## Ga2SnGeSe2 (space group R3m)
rVV10 results
incompressibility: 33 GPa

## orthorhombic BiGaO4 (space group Cmmm, #65)
PBEsol results
incompressibility: 169 GPa

## monoclinic Tl2YLaTe4 (space group P2/m, #10)
PBEsol results
incompressibility: 34 GPa

## monoclinic Ga2CuAuTe2Se2 (space group C2, #5)
PET-MAD-S 1.6+D3(BJ) (machine-learned potential) results
incompressibility: 60 GPa

## Ca6AlPbO2 (space group Fm-3m)
LDA results
incompressibility: 58 GPa

## tetragonal PtRu (space group P4/nmm, #129)
PBEsol results
incompressibility: 313 GPa

## cubic Cr4VZr (space group F-43m, #216)
HSE06 results
incompressibility: 233 GPa

## HfPt5 (space group Cmmm)
SevenNet-0 (machine-learned potential) results
incompressibility: 201 GPa

## triclinic ordered BiTeSe0.5S0.5 (space group P-1, #2)
r2SCAN results
incompressibility: 25 GPa

## Be2ZnCd3Te6 (space group P1)
PBEsol results
incompressibility: 48 GPa

## Sr2ZnAl3 (space group Cm)
PBEsol results
incompressibility: 46 GPa

## orthorhombic Al3RuWTi (space group Amm2, #38)
PBEsol results
incompressibility: 173 GPa